Computed values

r2SCAN meta-GGA gives Rh→Al substitution (Rh in place of Al) at the Σ3 (112)[1-10] symmetric tilt GB in CsCl-structure RhAl (Al-site substitution 1.3 Å off the boundary plane, one antisite per 0.87 nm² of boundary) (remark: not checked against measurements) an E_seg relative to a substitutional site in bulk RhAl (negative if bound) of -0.99 eV.